Computed values

Compound, System, Theory, Remark, N(film)–Sr(electrode) contacts per unit interface area [per nm²], d_min(N_film–Sr_electrode) [angstrom], Mean separation of film N and electrode Sr atoms in contact across the interface [angstrom], Al(film)–Ru(electrode) contacts per unit interface area [per nm²], d_min(Al_film–Ru_electrode) [angstrom], Mean separation of film Al and electrode Ru atoms in contact across the interface [angstrom]
a shorted capacitor of wurtzite AlN (0001) between RuO2-ended SrRuO3(001) electrodes, "8 cation planes thick, cubic perovskite SrRuO3 strained to fit the film, single domain, at the interface that the polarization points away from", r²SCAN+rVV10, not checked against measurements; an electrode reconstructed; an interface reacted, 5.3, 2.79, 2.90, 9.3, 2.86, 3.01